First-principles data

hexagonal Ti5Ge3 [P63/mcm], Ti_i migration, path: the easiest by r2SCAN on a learned potential's paths -> activation energy for migration 0.40 eV
zincblende ZnSe, N_i migration, singly positive, unpaired electrons: 2 by RPA+ on HSE06's orbitals (remark: If the spin changes on the way, to 0 unpaired electrons, the barrier in r2SCAN could be as low as 0.99 eV; If the spin changes on the way, to 0 unpaired electrons, the barrier in HSE06 could be as low as 1.06 eV; In r2SCAN, in the smaller cell, this record's own spin lies at only 0.99 eV at the highest saddle of the path with 0 unpaired electrons; this method missed its lab check) -> E_m (3D) 1.38 eV
Sr2GaTaO6 [I4/m], Ta vacancy by DD-RSH-CAM -> (+3/+2) level relative to the valence band maximum 1.64 eV, (+3/+2) level's depth below the conduction band minimum 5.34 eV, (-1/-5) level relative to the valence band maximum 2.81 eV, (-1/-5) level's depth below the conduction band minimum 4.17 eV
AgCrSe2 [R3m], (10-14) surface, ending in half a plane of Ag over Se, from the bulk band edges by hybrid DFT (HSE06) -> CBM depth below vacuum 4.2 eV
cubic Gd3ScO [Pm-3m], (111) surface plane, terminated by half a layer of O over Gd3Sc by DFT (r2SCAN) -> sphere-integrated magnetisation of the outermost scandium atoms 0.24 μ_B
stibnite-type Bi2S3, Bi antisite on the S site, site 4c at 0.21 0.25 0.31 by r2SCAN+rVV10 with HSE06 band edges (remark: further charges may be stable) -> luminescence band width at room temperature for capture of a hole by the defect with charge -1 0.31 eV
cubic SrTiO3 [Pm-3m], Nb on Ti's site by r2SCAN with HSE06 band edges (remark: further charges may be stable; The perfect crystal gains by a distortion that a defect or a carrier set off in another calculation, so it is probably unstable at 0 K, and these numbers are for the undistorted form) -> (+1/0) level relative to the valence band maximum 3.34 eV, (+1/0) level's depth below the conduction band minimum 0.00 eV
cubic MgTiIrAl [F-43m], Al-site Ge, in the growth that favours it most by r2SCAN with HSE06 band edges -> defect formation energy ΔH_D,q (q = +1, E_F = E_V) 0.38 eV, defect formation energy ΔH_D,q (q = 0, E_F = E_V) 1.99 eV
WMo2Se2S4 [P3m1], (0001) surface, ending in Se over Mo, Se, S and Mo, from the bulk band edges by r2SCAN+rVV10 -> IP 5.3 eV
hcp Hf, dilute-limit Au incorporation by DFT (r2SCAN) (remark: it replaces Hf) -> solution enthalpy referenced to the pure solute element -0.48 eV, solution energy at the solubility limit 0.90 eV, volume change -7.5 Å³ per solute atom
monoclinic AgPtO2 [P2/m], O-site F, site 2n at 0.41 0.5 0.77 by hybrid DFT (HSE06) -> (+1/0) level relative to the valence band maximum 1.61 eV, (+1/0) level's depth below the conduction band minimum 0.04 eV
cubic TiSiO4 [F-43m], Si self-interstitial, in the growth that favours it most by r2SCAN with HSE06 band edges (remark: further charges may be stable) -> E_form (E_F at midgap) 3.05 eV
orthorhombic YGaS3 [Ama2], S antisite on the Ga site by r2SCAN+rVV10 with HSE06 band edges (remark: further charges may be stable) -> 300 K emission peak width (FWHM) for capture of a CBM electron by the 0 charge state 0.45 eV
orthorhombic AgBF4 [Pnma], (210) surface plane, terminated by F over F, F and AgBF by DFT (r2SCAN) -> surface energy γ 0.2 J/m^2
Pb2PdBr6 [P21/c], (001) surface, ending in Br over Br and Pb, from the bulk band edges by r2SCAN+rVV10 -> CBM depth below vacuum 4.8 eV
monoclinic PdS2O7 [P21/c], (100) surface plane, terminated by Pd over half a layer of O and O by DFT (r2SCAN) -> outward displacement of the outermost Pd atoms relative to the slab centre -1.34 Å